{"compound": "lorandite (TlAsS₂)", "method": "optB88-vdW", "a-axis length [Å]": 6.158, "unit-cell parameter b [Å]": 11.508, "c lattice constant [Å]": 12.477, "unit-cell angle β [deg]": 104.89}